Computed values

r2SCAN run on YZnSi(11-24) slab (P63/mmc, hexagonal) finished: vacuum work function = 3.78 eV
r2SCAN run on MnP-type tungsten phosphide(011) slab finished: vacuum work function = 5.02 eV
PBEsol run on Ti2RuRh(111) slab (Fm-3m, cubic) finished: vacuum work function = 3.92 eV
r2SCAN run on PdCu3 (I4/mmm), (114) surface finished: vacuum work function = 4.83 eV
r2SCAN run on TiSn(10-11) slab (P63/mmc, hexagonal) finished: vacuum work function = 4.37 eV
r2SCAN run on PtSnO4 (Cmmm), (010) surface finished: vacuum work function = 6.24 eV
r2SCAN run on Ba3PbO(20-21) slab (P63/mmc, hexagonal) finished: vacuum work function = 2.39 eV
r2SCAN run on Hf3Ti2Si3B(10-10) slab (P63/mcm, hexagonal) finished: vacuum work function = 4.74 eV
r2SCAN run on Li3Hg (Pm-3m), (110) surface finished: vacuum work function = 2.66 eV
PBEsol run on TiTa4N6(11-20) slab (P6322, hexagonal) finished: vacuum work function = 3.86 eV
PBEsol run on V2CrFe(331) slab (Fm-3m, cubic), spin polarisation off finished: vacuum work function = 4.33 eV
r2SCAN run on VCr2MnAl(11-20) slab (R3m, rhombohedral) finished: vacuum work function = 4.71 eV
r²SCAN+rVV10 run on AcTa2O6 (P4/mmm), (110) surface finished: vacuum work function = 2.14 eV
r2SCAN run on ScPdZn(001) slab (Cmcm, orthorhombic) finished: vacuum work function = 3.97 eV
r2SCAN run on Hf2ZrTi2N5(001) slab (I4/mmm, tetragonal) finished: vacuum work function = 2.05 eV
r2SCAN run on HfZrCu (C2/m), (100) surface finished: vacuum work function = 4.18 eV